According to r2SCAN, a neutral vacancy on the Ge sublattice in ordered Sn0.5Ge0.5Te (P4/mmm, No. 123) (relative to the pure elements, supercell of 32 atoms) (remark: doubtful: it includes the strain energy of another functional's geometry) has a formation enthalpy of -0.34 eV.

According to PBE+D3(BJ), V substituting for Sn (site 4 of 4) in Sn2S3Se (P3m1) (1 in 12) has a lattice constant a of 3.694 Å, a c of 23.24 Å, a mean dopant–neighbour distance over the 6 closest atoms of 2.403 Å and a volume change per atom of -1.850 %.

At the PBE level, hexagonal diamond Sn (P63/mmc) shows a DOS near EF (about ±0.4 eV) of 0.107 states/eV per atom.

According to PBE, a freestanding sheet of Sn2TiSe6 (R-3, No. 148) (2-layer slab) has an electron work function of 5.77 eV.